DFT results

[DFT (r2SCAN)] low-density non-crystalline InGaZnO4 (mass density 5.53 g/cm³), O atom (bonded to 1 Ga and 2 Zn; 2.75 Å from the defect) at an O vacancy holding one H (charge +1; as H on metal; the missing O was bonded to 2 In and 1 Zn; nearest metals In at 1.9 Å, In at 2.0 Å, In at 3.2 Å, Zn at 3.4 Å and In at 3.4 Å) (remark: not checked against measurements; a learned potential made the glass; includes a lasting rearrangement of the glass; without the cell's charged background, about 0.2 eV higher per unit of positive charge; with the core hole its sign may differ): initial-state O 1s core-level shift (CLS) from the mean O binding energy in the defect-free film = -0.15 eV, initial-state O 1s core-level binding energy shift relative to the same atom in the defect-free structure = -0.20 eV